Simulation summary

Task: estimate the MACE-MPA-0 (machine-learned potential) result for hexagonal Pd5AgSn3 (P63/mcm) (remark: without LO-TO splitting).
Answer: top zone-centre optical mode 186 cm^-1

Q: What does MACE-MPA-0 (machine-learned potential) give for tetragonal Ba4SbBiO (I4mm) (remark: without LO-TO splitting)?
A: The top zone-centre optical mode is 231 cm^-1.

Task: estimate the PBEsol result for orthorhombic SrMg2Au (Cmcm) (remark: without LO-TO splitting).
Answer: top zone-centre optical mode 237 cm^-1

Q: What does PET-OMat-S (machine-learned potential) give for TiPtAu (P4/nmm) (remark: without LO-TO splitting)?
A: The top zone-centre optical mode is 256 cm^-1.